DFT results

crystal & functional & remark & transition-state energy relative to the adsorbed reactant [eV] \\
\hline
bond scission of adsorbed CH$_2$CHC(O)CHC that gives CHCHC(O)CHC* and H* on ruthenium (0001) & rev-vdW-DF2 & this method missed its lab check & 0.43 \\
bond scission of adsorbed CH$_2$CHO that gives CH$_2$CH* and O* on molybdenum (110) & RPBE//rev-vdW-DF2 & - & 0.61 \\